Simulation summary

Ruddlesden-Popper Ba₂SnO₄ (No. 139), uniaxial [110] strain of +2%, laterally clamped | PBEsol | E_strain: 3.562 meV atom⁻¹ | tension-positive uniaxial stress: 3.437 GPa
InAlN2 (R3m), -1.5% biaxial strain in the (10-10) plane | r²SCAN | E_strain: 6.456 meV atom⁻¹ | mean in-plane stress σ∥ (positive = tensile): -5.134 GPa
MgCdZn2S4 (P-42m), -1% biaxial strain in the (001) plane | mBEEF | E_strain: 1.800 meV atom⁻¹ | mean in-plane stress σ∥ (positive = tensile): -1.588 GPa
hexagonal AlB₂ (No. 191), ε_[0001] = +0.5%, uniaxial | MACE-MPA-0 (machine-learned potential) | E_strain: 0.177 meV atom⁻¹ | tension-positive uniaxial stress: 1.371 GPa
BN (F-43m), +0.75% shear strain between [110] and [001] | PBEsol | E_strain: 0.469 meV atom⁻¹ | shear stress: 3.417 GPa
hexagonal Ni₃Sn (No. 194), (10-10) biaxial strain, ε = -1.6% | SevenNet-l3i5 (machine-learned potential) | E_strain: 4.492 meV atom⁻¹ | mean in-plane stress σ∥ (positive = tensile): -3.514 GPa
tetragonal SiS₂ (No. 122), (110) biaxial strain, ε = +1.6% | LDA | E_strain: 2.229 meV atom⁻¹ | mean in-plane stress σ∥ (positive = tensile): 1.073 GPa
LaHS2 (P21/m), -1% uniaxial strain along [100] | r²SCAN | E_strain: 0.447 meV atom⁻¹ | tension-positive uniaxial stress: -0.652 GPa
trigonal RbGeSbBr₆ (No. 149), uniaxial [0001] strain of +2%, laterally clamped | optB88-vdW (remark: doubtful: it relaxed to a cell whose proportions differ from the given one's by over 8%) | E_strain: 0.621 meV atom⁻¹ | tension-positive uniaxial stress: 0.254 GPa
orthorhombic InGa₆P₇ (No. 44), (001) biaxial strain, ε = +0.8% | GFN1-xTB (tight binding) | E_strain: 0.944 meV atom⁻¹ | mean in-plane stress σ∥ (positive = tensile): 0.822 GPa
triclinic Bi₄O₇ (No. 2), (100) biaxial strain, ε = -1.5% | PBEsol | E_strain: 4.039 meV atom⁻¹ | mean in-plane stress σ∥ (positive = tensile): -2.881 GPa
tetragonal CuBiOTe (No. 129), ε_[100] = -0.75%, uniaxial | r²SCAN | E_strain: 0.354 meV atom⁻¹ | tension-positive uniaxial stress: -0.799 GPa
tetragonal zircon BiVO₄, uniaxial [100] strain of +1.6%, laterally clamped | PBEsol | E_strain: 2.099 meV atom⁻¹ | tension-positive uniaxial stress: 2.840 GPa
tetragonal FeCo₂Sb (No. 139), (001) biaxial strain, ε = -0.5% | CHGNet 0.3.0 (machine-learned potential) | E_strain: 0.134 meV atom⁻¹ | mean in-plane stress σ∥ (positive = tensile): -0.288 GPa
scheelite-type YVO₄, ε_[001] = -1%, uniaxial | LDA | E_strain: 0.648 meV atom⁻¹ | tension-positive uniaxial stress: -1.857 GPa
GeSi5C2 (Pmm2), +2.4% uniaxial strain along [100] | HSE06 | E_strain: 6.147 meV atom⁻¹ | tension-positive uniaxial stress: 5.499 GPa